| Crystal | Space group | System | Functional | Remark | Result | measured |
|---|---|---|---|---|---|---|
| zinc metagermanate ilmenite | - | - | r2SCAN meta-GGA | - | magnetic moment per atom 0.00 μ_B/atom | - |
| SrLaGa3O7 | Cmm2 | (131) face | r2SCAN meta-GGA | - | surface energy 1.13 J m⁻² | - |
| CsPrS2 | R-3m | - | r2SCAN meta-GGA | - | ρ_calc 4.39 g/cc; ΔE vs. competing phases -151 meV atom⁻¹ | - |
| zircon-type yttrium orthoarsenate | I41/amd | - | r2SCAN meta-GGA | - | shear modulus G 60 GPa; Young's modulus 157 GPa | - |
| L21 Co2CrAl | - | - | r2SCAN meta-GGA | - | maximum local magnetic moment 1.53 μB; magnetisation μ_0M 0.77 T; magnitude of the spin polarisation P at the Fermi energy 97 %; lowest energy among non-FM spin configurations, referenced to FM 33 meV per magnetic atom | saturation moment per atom 0.388 μB |
| MgMnTe2 | P-4m2 | - | r2SCAN+rVV10 | - | shear modulus G 12 GPa; Young's modulus 34 GPa | - |
| thallium diphosphate | P-3m1 | - | r2SCAN+rVV10 | - | average volume per atom 16.2 A^3/atom | - |
| MnTa4C2S4 | P2/m | (001) face, slab: large | RPBE | - | RPBE adsorption energy of CO -1.21 eV | - |
| Sr3Ag4Sn4 | Immm | - | r2SCAN meta-GGA | - | E_form -0.46 eV atom⁻¹ | - |
| Cd2GaPN4 | I-4 | - | HSE06 hybrid DFT | - | n-type Fermi surface complexity factor N_v*K* from HSE06 1; effective mass m* of electrons along the axis of smallest mass from the HSE06 hybrid functional 0.28 m_e; largest principal electron effective mass (HSE06) 0.30 m_e; min[E_CB2(k) − E_CB1(k)] for k near the CBM (HSE06) 1.84 eV; assured electron complexity factor (HSE06) 1; assured electron DOS mass m_de calculated with the HSE06 hybrid functional 0.28 m_e | - |
| Y2NiAlGe5 | Amm2 | (010) face, spin-unpolarized | r2SCAN meta-GGA | - | electron work function 4.18 eV | - |
| Rb2Te2 | P-62m | - | r2SCAN+rVV10 | - | average volume per atom 46.6 A^3/atom | - |
| Sm3GaO6 | Cmc21 | (110) face | r2SCAN meta-GGA | 4f levels left out | ionization potential (IP) 5.33 eV | - |
| ordered ZnTe0.25Se0.75 | P-43m | - | HSE06 hybrid DFT | - | calculated minimum direct band gap 2.13 eV; calculated E_g^SOC 1.93 eV | - |
| Hf4N3 | R3m | interstitial H | r2SCAN meta-GGA | - | E_b of one added H atom 1.03 eV; V(host + one H atom) − V(host) 1.5 Å^3; net cell magnetic moment change ΔM for one added H atom -1.33 μB | - |
| Ag2CdSiTe2S2 | C2 | - | r2SCAN+rVV10 | - | calculated VBM–CBM gap 1.08 eV | - |